First-principles data

HSE06 run on an O vacancy near the interface of orthorhombic HfO2(100) on amorphous Al2O3, 1.9 Å into the amorphous Al2O3 from interface 2, at a site bonded to 3 Al (remark: one site in one model; a metastable level; not converged with the cell's size; this method missed its lab check; includes rebonding) finished: vertical level above valence band of orthorhombic HfO2 (charge +1 to 0) = 4.62 eV, relaxation energy after the vertical transition (charge +1 to 0) = 1.62 eV, vertical level above valence band of orthorhombic HfO2 (charge 0 to +1) = 1.35 eV, relaxation energy after the vertical transition (charge 0 to +1) = 1.65 eV, mass-weighted displacement ΔQ between the charge states (+1/0) = 5.7 amu^½ Å
HSE06 run on missing oxygen atom near the interface of o-HfO2(100) on a-SiO2, orthorhombic HfO2, 5.8 Å from interface 1, Hf CN = 3 (remark: one site in one model; this method missed its lab check) finished: vertical level above valence band of orthorhombic HfO2 (charge -1 to -2) = 6.11 eV, relaxation energy after the vertical transition (charge -1 to -2) = 0.78 eV, vertical level above valence band of orthorhombic HfO2 (charge -2 to -1) = 4.47 eV, relaxation energy after the vertical transition (charge -2 to -1) = 0.86 eV, mass-weighted displacement ΔQ between the charge states (-1/-2) = 3.1 amu^½ Å